GaNi [P213, #198], (210) surface plane, ISPIN = 1 | DFT-PBEsol | work function Φ 4.65 eV
AgMnPt4 [P4/mmm, #123], (113) surface plane | DFT-r2SCAN | work function Φ 5.09 eV
O2Ru [P42/mnm, #136], (100) surface plane | DFT-r2SCAN | work function Φ 5.93 eV; vs observed: O2Ru (P42/mnm): work function 4.9 eV
O6Rh2W [P42/mnm, #136], (100) surface plane | DFT-r2SCAN | work function Φ 6.00 eV
AlCu3Ti2 [P63/mmc, #194], (10-12) surface plane | DFT-r2SCAN | work function Φ 3.77 eV
CoFeP [Pnma, #62], (101) surface plane | DFT-r2SCAN | work function Φ 4.51 eV
TaMnAl [Cmcm], (110) surface | DFT-r2SCAN | work function Φ 4.55 eV
Mn2Nb [I4/mmm, #139], (110) surface plane | r²SCAN+rVV10 | work function Φ 4.30 eV